Calculated properties

Formula; Symmetry; Theory; Result
AlGaLi₂S₄; I4̄; HSEsol; calculated band gap 4.39 eV
InZnFe₆N₂; R3̄m; r²SCAN; "ρ 7.76 g/cc; energy relative to competing phases 61 meV/atom; cohesive energy 4.16 eV atom⁻¹; N(EF) 0.68 per eV per atom"
H₆O₇NaI; R3; r²SCAN+rVV10; atomic volume 8.9 Å3/atom
AlPb₂Cl₇; Pmn2₁; r²SCAN+rVV10; "phonon frequency with the largest IR intensity 496 cm^-1; band strength A of the most intense infrared absorption 339 km/mol per formula unit; total IR intensity per unit volume 8.55 km/mol per Å³; relative contribution of the strongest band to the total infrared intensity 14 %; highest Γ-point phonon frequency without LO–TO splitting 512 cm^-1"